Simulation summary

Crystal & Space group & Case & Theory & Result \\
\hline
WNbS$_{2}$Se$_{2}$ & No. 187 & P at the S position, 12.5% P & GFN1-xTB (tight binding) & DOS within ~0.4 eV of E$_{F}$ 0.659 states/eV per atom \\
TaNbN2 & P-6 & C substituting for N, 1 in 18 & r²SCAN & DOS within ~0.4 eV of E$_{F}$ 0.090 states/eV per atom \\
TiNbAlC & P-3m1 & - & r²SCAN & DOS within ~0.4 eV of E$_{F}$ 0.327 states/eV per atom \\
Zr$_{3}$Hf$_{2}$CN$_{4}$ & No. 166 & - & GGA-PBEsol & DOS within ~0.4 eV of E$_{F}$ 0.296 states/eV per atom \\
MoWNbSi$_{6}$ & No. 42 & neutral O interstitial, 27-atom cell & GGA-PBE & DOS within ~0.4 eV of E$_{F}$ 0.239 states/eV per atom \\
orthorhombic NiTa$_{2}$Se$_{5}$ & - & - & PBE+D3(BJ) & DOS within ~0.4 eV of E$_{F}$ 0.263 states/eV per atom \\
Mg5In2 & C2/m & - & DFT-LDA & DOS within ~0.4 eV of E$_{F}$ 0.351 states/eV per atom \\
Fe$_{2}$Sc & No. 227 & - & GGA-PBEsol & DOS within ~0.4 eV of E$_{F}$ 0.829 states/eV per atom; spin polarization around the Fermi energy 4.62 %; maximum site-projected spin moment 1.565 Bohr magnetons \\
Al$_{2}$Zr$_{4}$CN & No. 164 & P at the C position, 1 in 4 & WC & DOS within ~0.4 eV of E$_{F}$ 0.392 states/eV per atom \\
Ni$_{3}$CoSi$_{8}$ & No. 221 & neutral Si-on-Ni antisite, 24-atom cell & GGA-PBEsol & DOS within ~0.4 eV of E$_{F}$ 0.269 states/eV per atom \\
AlGa$_{4}$N$_{3}$P$_{2}$ & No. 8 & - & GGA-PBEsol & DOS within ~0.4 eV of E$_{F}$ 0.059 states/eV per atom \\
Ti8C5 & R-3m & neutral C vacancy (site 1 of 3), 26-atom cell & r2SCAN+D3(BJ) & DOS within ~0.4 eV of E$_{F}$ 0.567 states/eV per atom \\
L12 Al$_{3}$Y & No. 221 & Ca at the Y position, 12.5% Ca & revTPSS & DOS within ~0.4 eV of E$_{F}$ 0.318 states/eV per atom \\
pyrite-type PdSe$_{2}$ & - & - & DFT-LDA & DOS within ~0.4 eV of E$_{F}$ 0.556 states/eV per atom \\
In$_{4}$AgCo$_{6}$Pd & No. 25 & - & GGA-PBE & DOS within ~0.4 eV of E$_{F}$ 1.083 states/eV per atom; spin polarization around the Fermi energy -52.59 %; maximum site-projected spin moment 1.567 Bohr magnetons \\
Pt$_{3}$TaS$_{2}$Se$_{6}$ & No. 6 & neutral missing Pt atom (next to 2 S and 4 Se), 36-atom cell & PBE+rVV10L & DOS within ~0.4 eV of E$_{F}$ 0.349 states/eV per atom \\